HSE06-D3(BJ)//r²SCAN+rVV10 predicts that the reaction SiMe2(nOct)(NMe2) → SiMe2(nOct)* + NMe2* (SiMe2(nOct)(NMe2) = (dimethylamino)dimethyl(octyl)silane) on OH-terminated amorphous HfO₂ (6.7 OH nm⁻²) (2.39 nm² of surface per supercell) (remark: r2SCAN+rVV10 missed its lab check on barriers; includes a rearrangement of the surface; one patch of a glass that a learned potential made) has an activation barrier (from the adsorbed state) of 1.57 eV.
r²SCAN+rVV10 gives the reaction MoOCl4 → MoOCl4* (with its Mo=O added across a bond of the surface's Si, which opens) on a-SiO₂ (F coverage: 4.1 nm⁻²) (1.45 nm² of surface per supercell) (remark: one patch of a glass that a learned potential made; the slab has a lower form) a Bader charge of the reacting Si atom at the transition state of 3.35 e and a Bader charge of the reacting Mo atom at the transition state of 2.54 e.
transition-state theory on rev-vdW-DF2//r²SCAN+rVV10 gives the reaction Ru(dmpd)* + H2 → RuH* + Hdmpd on Cu2O(100) with 5.6 bridging OH per nm² (a model of copper's native oxide), carrying the product of O-H* + Ru(dmpd)2 → O-Ru(dmpd)* + Hdmpd (cell footprint 1.43 nm², gas pressure set to 10 Pa) (remark: not checked against measurements; a bond of the adsorbed molecule is much longer than in the gas; a spin crossing wasn't calculated; the precursor's own reaction is doubtful; the product can fall back, so it assumes a further step that takes 1 s; the reference surface relaxed to a lower form) a log10 of the net rate per site in s⁻¹, ignoring competing reactions (150 °C) of -9.8, a log10 of the net rate per site in s⁻¹, ignoring competing reactions (250 °C) of -9.9, a log10 of the net rate per site in s⁻¹, ignoring competing reactions (350 °C) of -9.8 and a log10 of the net rate per site in s⁻¹, ignoring competing reactions (450 °C) of -7.4.
transition-state theory on optB88-vdW//r²SCAN+rVV10 gives the reaction Ru(EtCp)2 → C14H17Ru* + H* (by C-H scission; Ru(EtCp)2 = bis(ethylcyclopentadienyl)ruthenium) at a full inhibitor layer of (dimethylamino)trimethylsilane (bound by SiMe3(NMe2) → SiC5H14N* + ½ H2; 2.0 per nm²), less one molecule per cell, on clean Cu(100) (cell footprint 1.01 nm², gas pressure set to 10 Pa) (remark: not checked against measurements; crowded by its periodic images; with estimated vibrations) a Arrhenius activation energy of the reaction from the adsorbed state (250 °C) of 1.07 eV and a log10 of the rate constant of the reaction from the adsorbed state in s⁻¹ (250 °C) of 3.3.
transition-state theory on rev-vdW-DF2//r²SCAN+rVV10 predicts that MoCl5 adsorbed on a full inhibitor layer of phenol (bound by phenol → C6H5O* + ½ H2; 5.6 per nm²) on clean (100)-oriented TiN surface (1.78 nm² of surface per supercell) (remark: not checked against measurements; its electronic state is in doubt; the adsorbed precursor is ionized, so this holds only at about one per cell; with estimated vibrations) has a Arrhenius activation energy of molecular desorption (400 °C) of 0.91 eV, a log10 of the rate constant of molecular desorption in s⁻¹ (250 °C) of 8.1, a log10 of the rate constant of molecular desorption in s⁻¹ (400 °C) of 10.0 and a log10 of the rate constant of molecular desorption in s⁻¹ (550 °C) of 11.3.
optB88-vdW//r²SCAN+rVV10 predicts that the reaction [C2H5S]* + Hf(NMe2)4 → NMe2* + [C2H5S]Hf(NMe2)3 (Hf(NMe2)4 = tetrakis(dimethylamido)hafnium) at a full inhibitor layer of diethyl disulfide (bound by Et2S2 → 2 C2H5S*; 2.5 per nm²) on clean Ru(0001) (1.57 nm² of surface per supercell) (remark: not checked against measurements; from a constrained structure, not a true saddle) has a transition-state energy (relative to the separated reactants) of 1.01 eV and an activation barrier (from the adsorbed state) of 1.89 eV.
transition-state theory on rev-vdW-DF2//r²SCAN+rVV10 predicts that the reaction Mo(NtBu)2(NMe2)2 → Mo(NtBu)(NMe2)2* + NtBu* (Mo(NtBu)2(NMe2)2 = bis(tert-butylimido)bis(dimethylamido)molybdenum) at a full inhibitor layer of aniline (bound by aniline → C6H6N* + ½ H2; 2.7 per nm²) on clean W(110) (cell footprint 1.48 nm², gas pressure set to 10 Pa) (remark: not checked against measurements; from a constrained structure, not a true saddle; the final products' energy is unknown; with estimated vibrations) has a log10 of the net rate per site in s⁻¹, ignoring competing reactions (150 °C) of -56.6, a log10 of the net rate per site in s⁻¹, ignoring competing reactions (250 °C) of -47.1 and a log10 of the net rate per site in s⁻¹, ignoring competing reactions (350 °C) of -40.6.
r²SCAN+rVV10 gives the reaction O-H* + MoO2Cl2 → O-MoO2Cl* + HCl at a full inhibitor layer of 3-hexyne (bound by hexyne + H* → C6H11*; 2.7 per nm²) on amorphous WO₃ surface bearing 4.1 OH groups per square nanometer, a model of the native oxide on W metal (1.46 nm² of surface per supercell) (remark: not checked against measurements; from a constrained structure, not a true saddle; one patch of a glass that a learned potential made) a transition-state energy (relative to the separated reactants) of 1.01 eV, an activation barrier (from the adsorbed state) of 1.52 eV and a shift of the transition-state energy by the inhibitor (inhibited less uninhibited surface, each at its best site) of 1.30 eV.
transition-state theory on optB88-vdW//r²SCAN+rVV10 predicts that the reaction O-[C3H9Si]* + Ru(EtCp)2 → O-Ru(EtCp)* + [C3H9Si]EtCp (Ru(EtCp)2 = bis(ethylcyclopentadienyl)ruthenium) at a full inhibitor layer of (dimethylamino)trimethylsilane (bound by SiMe3(NMe2) + H* → SiC3H9* + C2H7N; 2.8 per nm²) on wurtzite CoO(0001) with 5.7 bridging OH per nm² (a model of cobalt's native oxide) (1.40 nm² cell, gas at 10 Pa) (remark: not checked against measurements; from a constrained structure, not a true saddle; this method nearly closes the oxide's gap; with estimated vibrations) has a log10 of the rate constant of the reaction from the adsorbed state in s⁻¹ (250 °C) of -46.4.
transition-state theory on optB88-vdW//r²SCAN+rVV10 predicts that the reaction Mo(PhEt)(PhEt·H)* + H2 → MoH(PhEt)(PhEt·H)* + H* (with that H on an atom that held the fragment) on β-Si3N4(0001) with 6.0 OH and 6.0 NH per nm², carrying the product of O-H* + Mo(PhEt)2 → O-Mo(PhEt)(PhEt·H)* (cell footprint 1.50 nm², gas pressure set to 10 Pa) (remark: not checked against measurements; a by-product's leaving isn't counted; a lower path may exist; a product has no bond to the surface, and might desorb; other bonds change too; the product can fall back, so it assumes a further step that takes 1 s; the reference surface relaxed to a lower form; the slab has a lower form; the surface rearranged as it relaxed) has a log10 of the net rate per site in s⁻¹, ignoring competing reactions (150 °C) of -7.4, a log10 of the net rate per site in s⁻¹, ignoring competing reactions (250 °C) of -7.3, a log10 of the net rate per site in s⁻¹, ignoring competing reactions (350 °C) of -7.8 and a log10 of the net rate per site in s⁻¹, ignoring competing reactions (450 °C) of -8.2.
rev-vdW-DF2//r²SCAN+rVV10 predicts that the reaction C5H7O2* + H2O → Hacac + OH* at a full inhibitor layer of acetylacetone (enol) (bound by Hacac + OH* → C5H7O2* + H2O; 2.5 per nm²) on disordered RuO2 layer on Ru(0001), with 3.8 OH per nm² (a model of ruthenium's native oxide) (1.57 nm² cell) (remark: r2SCAN+rVV10 missed its lab check on layers' densities and losses; its electronic state is in doubt; one patch of a glass that a learned potential made) has a reaction energy (from the separated reactants to the separated products) of 0.47 eV and a reaction energy (from the separated reactants to the separated products, with the surface annealed) of 0.35 eV.
transition-state theory on r²SCAN+rVV10 gives the reaction MoO2(acac)* + H2 → MoHO(OH)(acac)* on amorphous MoO3 with 4.1 OH per nm² (a model of molybdenum's native oxide), carrying the product of O-H* + MoO2(acac)2 → O-MoO2(acac)* + Hacac (cell footprint 1.46 nm², gas pressure set to 10 Pa) (remark: not checked against measurements; a structure isn't fully relaxed; one patch of a glass that a learned potential made; the precursor's own reaction is doubtful; the product can fall back, so it assumes a further step that takes 1 s; with estimated vibrations) a log10 of the net rate per site in s⁻¹, ignoring competing reactions (150 °C) of -18.0, a log10 of the net rate per site in s⁻¹, ignoring competing reactions (250 °C) of -16.5, a log10 of the net rate per site in s⁻¹, ignoring competing reactions (350 °C) of -15.4 and a log10 of the net rate per site in s⁻¹, ignoring competing reactions (450 °C) of -14.7.
transition-state theory on rev-vdW-DF2//r²SCAN+rVV10 (no better than guessing on published processes) predicts that the initial uptake of bis(acetylacetonato)dioxomolybdenum with no inhibitor on clean Ru(0001) vs. a-Si₃N₄, σ(NH₂) = 4.3 nm⁻², σ(NH) = 4.3 nm⁻² (gas-phase precursor at a pressure of 10 Pa) (remark: this method missed its lab check on sticking probabilities; first steps on ideal surfaces, not a film's selectivity; one patch of a glass that a learned potential made; the slab has a lower form; this approach missed its lab check on selectivity; uptake on Ru(0001) may be too high; uptake on Si3N4 may be too low) has a log10 of the uptake rate on Ru(0001) over that on Si3N4 (150 °C) of 3.0, a log10 of the uptake rate on Ru(0001) over that on Si3N4 (250 °C) of 3.8 and a log10 of the uptake rate on Ru(0001) over that on Si3N4 (350 °C) of 4.2.
transition-state theory on optB88-vdW//r²SCAN+rVV10 predicts that bis(cyclopentadienyl)ruthenium adsorbed on a-Al₂O₃ (F coverage: 7.2 nm⁻²) (cell footprint 1.11 nm², gas pressure set to 10 Pa) (remark: not checked against measurements; one patch of a glass that a learned potential made; the slab has a lower form) has a log10 of the equilibrium fractional coverage by the intact molecule, ignoring reactions (250 °C) of -3.2.
r²SCAN+rVV10 predicts that the reaction [C6H5N]H* + CoCp(CO)2 → [C6H5N]Co(CO)2* + CpH (CoCp(CO)2 = dicarbonyl(cyclopentadienyl)cobalt) at a full inhibitor layer of aniline (bound by aniline → C6H6N* + ½ H2; 2.0 per nm²), less one molecule per cell, on clean Co(0001) (1.47 nm² of surface per supercell) (remark: not checked against measurements; other bonds change too) has a transition-state energy (relative to the separated reactants) of -1.07 eV, an activation barrier (from the adsorbed state) of 1.66 eV and a reaction energy (from the separated reactants to the adsorbed products) of -2.12 eV.
r²SCAN+rVV10 gives the reaction Mo(cht)(CO)2* + H2 → Mo(cht)(CO)2(H2) (which leaves the surface) on AlN(0001), with NH2 on three in four of the top Al atoms and NH3 on the rest, carrying the product of Mo(cht)(CO)3 → Mo(cht)(CO)2* + CO (1.00 nm² of surface per supercell) (remark: not checked against measurements; a higher saddle may lie on the way; an unconfirmed saddle; the polar slab has an unscreened field) an activation barrier (from the adsorbed state) of 0.67 eV and a transition-state energy (relative to the separated reactants) of 0.58 eV.